First-principles data

| Crystal | System | Method | Remark | Binding energy (positive if bound) relative to 3 separate atoms of interstitial H 8.5 Å into the Si (Fermi level at mid-gap of Si) [eV] |
|---|---|---|---|---|
| V_Si + 3 H near the Si3N4/Si(001) interface | 3.8 Å from interface 1 on the Si side | HSE06 | one site in one model; the defect moves or rebonds away from this site; includes a wider rearrangement of the stack; the carrier is trapped on other atoms nearby; not checked against measurements | 5.81 |